Computed values

[r²SCAN] Mg3Ag13 (P4mm): colour CIELAB (L*) = 97, colour CIELAB (a*) = -8, colour CIELAB (b*) = 22, colour CIELAB (C*) = 23
[r²SCAN] Zr5Ga2Se2 (Cmce): colour CIELAB (L*) = 75, colour CIELAB (a*) = 0.00, colour CIELAB (b*) = 2, colour CIELAB (C*) = 2
[r²SCAN] Ba3PdIn3Sn2 (P-62m): colour CIELAB (L*) = 77, colour CIELAB (a*) = 1, colour CIELAB (b*) = -1, colour CIELAB (C*) = 1
[r²SCAN] CaHf2Pd9 (P4/mmm): colour CIELAB (L*) = 81, colour CIELAB (a*) = -3, colour CIELAB (b*) = -3, colour CIELAB (C*) = 4
[r²SCAN] BaOs4Sb12 skutterudite: colour CIELAB (L*) = 76, colour CIELAB (a*) = 0.00, colour CIELAB (b*) = -1, colour CIELAB (C*) = 1
[r2SCAN+rVV10] Rb4CePa3S12 (Im-3m): colour CIELAB (L*) = 58, colour CIELAB (a*) = -3, colour CIELAB (b*) = 5, colour CIELAB (C*) = 6
[r2SCAN+rVV10] Ca2In5Bi5 (C2/m): colour CIELAB (L*) = 85, colour CIELAB (a*) = -1, colour CIELAB (b*) = 0.00, colour CIELAB (C*) = 1
[r²SCAN] Ca2ScPt4Ga3 (P-4m2): colour CIELAB (L*) = 78, colour CIELAB (a*) = 3, colour CIELAB (b*) = 6, colour CIELAB (C*) = 6